Simulation summary

SrZnTe$_{2}$ (I4/mcm) by r²SCAN -> magnetization M 0.00 μB per atom
monoclinic MnZnCuCaSe4 (Cm) by r²SCAN -> magnetization M 0.00 μB per atom